With HSE06 on r²SCAN geometries, we obtain for an In atom (neighbours O at 2.07, 2.09, 2.12, 2.17 and 2.28 Å; nearest metal Zn at 3.08 Å; 7.76 Å from the defect) at an O vacancy (charge +1; the missing O was bonded to 2 In, 1 Ga and 1 Zn; nearest metals Ga at 1.9 Å, Zn at 2.4 Å, In at 2.7 Å, In at 2.8 Å and Zn at 3.4 Å) in amorphous InGaZnO4 with a low mass density of 4.75 g cm⁻³ (remark: not checked against measurements; a learned potential made the glass; this method's Ga and In couplings were 30 to 70% too small in two measured radicals; the isotropic part lacks core polarization; this form is never the stable one in HSE06) an isotropic ¹¹⁵In hyperfine coupling of 59.5 MHz, a principal ¹¹⁵In hyperfine value (smallest in size) of 58.7 MHz, a principal ¹¹⁵In hyperfine value (middle in size) of 58.9 MHz and a principal ¹¹⁵In hyperfine value (largest in size) of 61.0 MHz.